First-principles data

## first intermediate in the cleavage of the Ge–O bond of the GeO cluster model Ge(OH)-OGeOH by H3PO4 in aqueous solution, 3 further explicit waters, etchant at 1 mol/L, associative path; at this point: adduct
ωB97M-V/SMD//B3LYP-D4 results
Wiberg bond index of the Ge–O bond to the leaving group: 0.69
IAO charge on the central Ge atom: 0.87 e
IAO partial charge of the leaving oxygen atom: -0.89 e